Compound & System & Functional & Remark & Result \\
\hline
molybdenum thermal ALD on the Mo(110) surface by alternating Mo(C6H6)(CO)3 and CH3CH2OH pulses & doses: 10 Pa for 2 s then 100 Pa for 10 s, with 5 s purges & a mean-field microkinetic model on RPBE//rev-vdW-DF2 (worse than guessing on published processes) & this model missed its lab check; the model has no sink for the precursor's carbon, so any that stays limits growth; no growth of Mo, with solid C favoured; that may be false, as this functional puts deposition too far uphill; the precursor alone deposits more if its residues can form a compound; not yet steady & net Mo growth per cycle (400 °C) 0.024 atoms/nm² \\
thermal ALD of MoSi2 on Si-terminated tetragonal MoSi2(112) using MoCl4, SiH4 and H2 in sequence & doses: 10 Pa for 2 s then 100 Pa for 10 s then 100 Pa for 10 s, with 5 s purges & a mean-field microkinetic model on RPBE//rev-vdW-DF2 (worse than guessing on published processes) & this model missed its lab check; some by-products' volatility is assumed; saturation is unsure, as dense layers rebuild the surface; no growth of MoSi2; that may be false, as this functional puts deposition too far uphill & net Mo growth per cycle (400 °C) -0.092 atoms/nm²; net Si growth per cycle (400 °C) -0.18 atoms/nm² \\
thermal atomic layer deposition of Mo3Si from Mo(CO)6 followed by SiH3Cl on the Si-terminated Mo3Si(110) surface & doses: 10 Pa for 2 s then 100 Pa for 10 s, with 5 s purges & a mean-field microkinetic model on rev-vdW-DF2 (worse than guessing on published processes) & this model missed its lab check; growth from the precursor alone may be false; the model has no sink for the precursor's carbon, so any that stays limits growth; no growth of Mo3Si; that may be false, as this functional puts deposition too far uphill; not yet steady & net Mo growth per cycle (300 °C) 0.0050 atoms/nm²; net Si growth per cycle (300 °C) 0.010 atoms/nm² \\